| compound | system | method | remark | result |
|---|---|---|---|---|
| (101)-oriented alpha-cristobalite SiO₂ with a silanol number of 4.9 OH/nm2 (all single silanols) | reaction O-H* + SiHMe(OEt)2 → O-SiHMe(OEt)* + EtOH (first ligand exchange), simulation box cross-sectional area: 1.63 nm2 | rev-vdW-DF2//r2SCAN+rVV10 | r2SCAN+rVV10 missed its lab check on barriers | activation barrier (from the adsorbed state) 1.08 eV; transition-state energy (relative to the separated reactants) 0.09 eV; reverse barrier (from the adsorbed products) 1.06 eV; overall barrier (largest rise from any state to a later one, desorption included) 1.08 eV |
| (110)-oriented silicon in which every top surface atom carries one H atom | etch step (*Si)(*SiH)2SiH + H2O(g) + NH3(g) → (*Si)(*SiH)2Si(OH) + H2(g) + NH3(g) (H2O replacing H, with NH3 as the proton's relay), simulation box with 1.25 nm² in-plane area | RPBE//r2SCAN+rVV10 | r2SCAN+rVV10 missed its lab check on barriers | activation barrier (from the adsorbed state) 1.34 eV; transition-state energy (relative to the separated reactants) 1.21 eV; reverse barrier (from the adsorbed products) 1.59 eV |
| Ge(100)-(2×1), with one F on each dimer atom | etch step (*Ge)GeF3 + HCl(g) → *GeH + GeClF3(g) (HCl breaking the last Ge-Ge back bond; once the site has reacted with 2 F2), 1.28 nm² cell | HSE06-D3(BJ)//r2SCAN+rVV10 with a ωB97M-V cluster correction | r2SCAN+rVV10 missed its lab check on barriers; other bonds change too | activation barrier (from the adsorbed state) 1.94 eV; transition-state energy (relative to the separated reactants) 1.61 eV |
| amorphous Si3N4 with 4.3 NH2 and 4.3 NH per nm² | etch step (*N)SiF3 + HF(g) → *NH + SiF4(g) (HF breaking the last Si-N back bond, with a neighbouring group of the surface as the proton's relay; once the site has reacted with 2 HF; the site also has a dative bond to *NH2), at the Si that starts bonded to F at 1.61, F at 1.61, F at 1.63, N at 1.73 and N at 2.15 Å, whose 1.73 Å bond breaks, 1.16 nm² cell | r2SCAN+rVV10 | this method missed its lab check on barriers; a barrierless path may exist; a lower path may exist; its edge-sharing tetrahedra may be unusually reactive; one patch of a glass that a learned potential made; one site of one small amorphous model; the saddle covers only part of the step; the surface is metastable, as it has a lower form | activation barrier (from the adsorbed state) 2.30 eV; transition-state energy (relative to the separated reactants) 1.41 eV; reverse barrier (from an intermediate) 2.75 eV |
| fluorinated wurtzite ZnO (101̄0) surface with an F coverage of 11.9 nm⁻² | ligand transfer F* + SiHCl3 → Cl* + SiHFCl2, which hands Cl to a top Zn atom (originally bonded to 4 F and 1 O), periodic surface cell, 1.34 nm² in area | HSE06-D3(BJ)//r2SCAN+rVV10 | r2SCAN+rVV10 missed its lab check on barriers; a higher saddle may lie on the way; the saddle covers only a later part of the step; the surface is metastable, as it has a lower form | activation barrier (from the adsorbed state) 0.57 eV; transition-state energy (relative to the separated reactants) 0.02 eV |
| hydroxylated α-Al2O3(0001), with 15.3 bridging OH per nm² | reaction O-H* + O-Y(OH)2* → (O)2Y(OH)* + H2O (condensation; following O-H* + YCp3 → O-Y(C5H5)2* + CpH and then O-Y(C5H5)2* + H2O → O-Y(C5H5)(OH)* + CpH and then O-Y(C5H5)(OH)* + H2O → O-Y(OH)2* + CpH; the grafted Y is bonded to one O and two OH of the surface), 1.37 nm² cell | RPBE//r2SCAN+rVV10 | not checked against measurements | activation barrier 0.67 eV; reverse barrier (from the adsorbed products) 0.04 eV; overall barrier (largest rise from any state to a later one, desorption included) 0.98 eV |
| a-Zr₂Al₂O₇ | reaction Zr-O + H2 → Zr-H + H-O of one molecule with one Zr-O bond, one typical reaction site, bond length 2.21 Å, first shell of the attacked Zr: 7 O, of the leaving O: 2 Al and 1 Zr at 97° and 139° to the bond | rev-vdW-DF2 on r2SCAN+rVV10 geometries | barely checked against measurements; a learned potential made the glass; probably about 0.2 eV too low, to judge by coupled cluster on molecules; the search is unsure in glasses with a metal; includes the molecule's move from another atom, where it may react more easily; the attacked bond doesn't fully break; a higher saddle may lie on the way | activation barrier (from the molecule's lowest state beside the bond) 1.36 eV |
| adsorbate-free m-ZrO₂(1̄11) | etch step *OH + *OH → *O + H2O(g) (H2O forming from OH and a neighbouring OH; once the site has reacted with 2 HF), periodic surface cell, 1.33 nm² in area | HSE06-D3(BJ)//r2SCAN+rVV10 | not checked against measurements; the initial surface may have a lower form | activation barrier 1.67 eV; reverse barrier (from the adsorbed products) 0.51 eV |